Calculated properties

DFT (PBEsol) run on K2NaSbCl6 [R3], neutral antimony-on-chlorine antisite defect (site 1 of 2), 30 atoms per supercell, pure elements as reference finished: defect formation enthalpy ΔHf = 3.38 eV
DFT (r2SCAN) run on InNbO3, neutral indium vacancy defect in a sheet, 30 atoms per supercell, pure elements as reference finished: defect formation enthalpy ΔHf = 1.43 eV
DFT (PBEsol) run on Ti2Ga [I4/mmm], neutral gallium vacancy defect, supercell of 27 atoms, under gallium-rich conditions finished: defect formation enthalpy ΔHf = 2.04 eV
DFT (PBEsol) run on La3Y5S8 [R-3m], neutral sulfur vacancy defect (next to 3 La and 3 Y), 32 atoms per supercell, pure elements as reference finished: defect formation enthalpy ΔHf = 4.54 eV
hybrid DFT (HSE06) run on Na2CS3 [C2/c], neutral sulfur-on-carbon antisite defect, 36 atoms per supercell, pure elements as reference (remark: doubtful: it includes the strain energy of another functional's geometry) finished: defect formation enthalpy ΔHf = -0.13 eV
MACE-MPA-0 (machine-learned potential) run on NbPd12Sn3 [P4/mmm], neutral Sn-on-Pd antisite (site 2 of 5), 32-atom cell, from the pure elements finished: defect formation enthalpy ΔHf = 1.49 eV
vdW-DF2 run on Hf4FePt [P4/mcc], neutral platinum vacancy defect, 24 atoms per supercell, pure elements as reference (remark: doubtful: it includes the strain energy of another functional's geometry) finished: defect formation enthalpy ΔHf = 2.49 eV
PET-OMat-S (machine-learned potential) run on NbMo2Se2Te4 [P3m1], neutral tellurium vacancy defect (site 3 of 4), 36 atoms per supercell, pure elements as reference (remark: doubtful: it includes the strain energy of another functional's geometry) finished: defect formation enthalpy ΔHf = 2.70 eV